Computed values

1. Hf₃ZrSe₄Te₄ in No. 156: r²SCAN+D3(BJ) lattice parameter a 3.853 Å, lattice parameter c 26.03 Å
2. Ag₃NO₃Se in No. 161, point defect Pt(Ag), 1 in 12: DFT (PBEsol) substitution energy 1.26 eV
3. (010) TaNbW₆ surface in No. 44, 11.2 Å film: DFT (PBEsol) workfunction 4.79 eV
4. LaY₂Fe₈Ni in No. 160: PBEsol+DMFT largest long-lived d-shell local moment in the paramagnetic state 1.941 Bohr magnetons, largest instantaneous d-shell magnetic moment 2.428 Bohr magnetons, ratio of the quasiparticle effective mass to the band mass 3.622
5. Sc₂SnS₄ in No. 123: r²SCAN+rVV10 average DOS within approximately ±0.4 eV of the Fermi level 0.285 states/eV per atom
6. DyVO4 in I41/a, (001) surface, 5.6 Å film: DFT (PBEsol) electron affinity (EA) 5.72 eV
7. LaCo2P2 in P4/nmm, (100) surface, 4.0 Å film: hybrid DFT (HSE06) (remark: doubtful: it includes the strain energy of another functional's geometry) surface energy γ 1.02 J/m2
8. (001) La₂GaN₃ surface in No. 15, 17.8 Å film: hybrid DFT (HSE06) mean nearest-neighbor separation 2.101 Å, height difference between the highest and lowest nuclei in the film 16.82 Å, min. internuclear distance 1.901 Å
9. (10-10) La₃CSb surface in No. 194, 12.1 Å film: r²SCAN+SOC average DOS within approximately ±0.2 eV of the Fermi level 1.080 states/eV per atom
10. (110) MnCu₃Al₄ surface in No. 123, 10.3 Å film: DFT (r2SCAN) magnetic moment 0.40 Bohr magnetons per atom
11. LaPtGa2Ge in Fmm2: DFT-LDA calculated electronic band gap 0.00 eV
12. LaRuZn, (10-10)-oriented film, about 12 Å thick (on the ordered crystal's own axes), with Pr for the outermost La: DFT (PBEsol) mean nearest-neighbor separation 2.608 Å, distance between the outermost atomic planes 10.40 Å, substituent–host NN distance in the slab 2.269 Å
13. TiAu4 in C2/m: DFT (PBEsol) average DOS within approximately ±0.4 eV of the Fermi level 0.727 states/eV per atom
14. SrScP, (100)-oriented film, about 10 Å thick (on the ordered crystal's own axes), with Sn for the outermost Sc: DFT (PBEsol) workfunction 3.29 eV
15. Ca₄MgAg₅ in No. 123, point defect Sc(Ca) (8-fold site), 1 in 16: DFT (r2SCAN) substitution energy 0.12 eV
16. YCu₄P₂ in No. 136, neutral point defect P(Cu), 28-atom cell, from the pure elements: N12 (remark: doubtful: it includes the strain energy of another functional's geometry) formation energy E_f 1.48 eV
17. In₃GaTeSe₃ in No. 160, point defect Si(Ga), 1 in 4: r²SCAN+rVV10 (remark: doubtful: the moment doesn't fit the electron count, so bands are partly filled on this k-mesh) net spin magnetisation per cell 0.778 Bohr magnetons, maximum site-projected spin moment 0.100 Bohr magnetons
18. Pt4GaSi in P4/mmm, neutral Si vacancy, 24-atom cell: HISS average DOS within approximately ±0.4 eV of the Fermi level 0.263 states/eV per atom
19. (10-10) Ti₃MoAl₂ surface in No. 164, 15.4 Å film: r²SCAN+rVV10+SOC average DOS within approximately ±0.2 eV of the Fermi level 0.586 states/eV per atom
20. RhPt₂Zn in No. 139, neutral point defect v(Pt), 32-atom cell: PBEsol+DMFT largest long-lived d-shell local moment in the paramagnetic state 0.257 Bohr magnetons, largest instantaneous d-shell magnetic moment 1.223 Bohr magnetons
21. CaY₃In₈ in No. 160: mBEEF average DOS within approximately ±0.4 eV of the Fermi level 0.518 states/eV per atom
22. (110) Co₄NiAl₅ surface in No. 123, 8.0 Å film: HSEsol workfunction 4.77 eV
23. BaHfAs₂O₈ in No. 147, point defect Bi(As), 1 in 6: LAK calculated largest energy gap near the Fermi level 2.468 eV, calculated HOMO-LUMO gap 2.433 eV
24. Mg₂CdZnO₄ in No. 6, point defect Ag(Cd) (site 1 of 2), 1 in 4: DFT-LDA (remark: doubtful: it includes the strain energy of another functional's geometry) substitution energy 3.01 eV